At the DFT-HSE06 level, a neutral I-on-Au antisite in Ba2AuO2I in R-3m (24-atom cell, from the pure elements) (remark: doubtful: it includes the strain energy of another functional's geometry) shows a ΔE_f of -0.27 eV.

According to DFT-PBEsol, NaAuC2 in P4/mmm has a V/N of 17.9 A^3/atom.

According to DFT-PBEsol, Ni4Co3In3 in P2/m has a formation energy from the elements of 0.24 eV atom⁻¹.

At the HSE06+D3(BJ) level, a sheet of In3Ga5Se4S4 in Pm (2 layers) (remark: doubtful) shows an E_vac − E_CBM of 3.87 eV.

According to DFT (LDA), the (100) surface plane of Ir3Zn in No. 44 (8.2 Å thick layer) has a DOS near E_F (about ±0.2 eV) of 0.958 states/eV per atom.

According to r2SCAN+D4, CaCuO2 in No. 123 has a DOS near E_F (about ±0.4 eV) of 0.171 states/eV per atom.

According to DFT-r2SCAN, the (100) surface of BaCuSeF in P4/nmm (8.3 Å film) has an E_vac − E_CBM of 1.57 eV.

According to DFT-PBEsol, a neutral In-on-Y antisite (next to 6 In, 3 Pd and 5 Rh) in Y2Rh3PdIn2 in P3m1 (32-atom cell, from the pure elements) has a ΔE_f of 1.38 eV.

At the DFT-r2SCAN level, magnesium replacing tantalum in ditantalum silicide (Ta2Si) in No. 140 (substituted fraction x = 1/16) shows a length of lattice vector a of 6.185 Å, a unit-cell parameter c of 5.035 Å, a mean dopant-site bond length (CN = 15) of 3.023 Å and a per-atom volume change ΔV/V_0 of 0.242 %.

According to DFT-HSE06, the (11-20) surface plane of PrAlH6 in No. 166 (6.3 Å thick layer) has an E_vac − E_VBM of 6.21 eV.

At the BEEF-vdW level, VGaO3 in No. 63 (remark: not the ground state) shows a magnetic moment per atom of 0.40 μB per atom.

According to DFT (LDA), CaCu2Al in No. 160 has a DOS near E_F (about ±0.2 eV) of 0.509 states/eV per atom and a mean Fermi speed of 5.988 10⁵ m/s.

According to DFT-PBEsol, Ga3Al2N3P2 in No. 160 has a minimum optical phonon frequency ω_min at the Γ point (imaginary modes negative) of 59.96 cm^-1.

At the DFT-HSE06 level, MgIn2HfO6 in R3 shows a theoretical max. energy gap near E_F of 4.181 eV and a theoretical energy of the lowest unoccupied state relative to the highest occupied state of 4.181 eV.

According to HISS, the (101) surface of CaNi2Cu4 in I4/mmm (7.6 Å film) (remark: doubtful: it includes the strain energy of another functional's geometry) has a surface energy of 1.47 J/m2.

According to DFT-PBEsol, manganese replacing cobalt (site 2 of 4) in Co4Si5 in No. 11 (substituted fraction x = 1/16) has a substitution energy of 0.48 eV.

At the DFT-HSE06 level, RhCoNi2Ag2 in No. 1 shows a theoretical bandgap energy of 0.00 eV.

According to DFT-r2SCAN, the (001) surface plane of indium(I) selenide (In2Se) in No. 63 (9.0 Å thick layer) has a theoretical bandgap energy of 0.00 eV.

At the DFT-PBEsol level, germanium replacing indium in Hf4ZnInC2 in No. 187 (substituted fraction x = 1/4) shows a substitution energy of -0.36 eV.

According to EAM (force field), the (11-20) surface of PdAu2 in R-3m (7.1 Å film) has a surface energy of 1.31 J/m2.

According to HISS, the (010) surface of CaZnAs in C2/m (12.6 Å film) has an E_vac − E_VBM of 3.59 eV.

According to DFT-PBEsol, MgHf2Zr in No. 99 has a B_0 of 80 GPa.

At the DFT-HSE06 level, NaAgF2 in No. 12 shows a V/N of 16.1 A^3/atom.

At the rev-vdW-DF2 level, a 2D sheet of WMoTe4 in No. 35 (number of layers: 1) (remark: doubtful: it includes the strain energy of another functional's geometry) shows a formation energy from the elements of 0.02 eV atom⁻¹.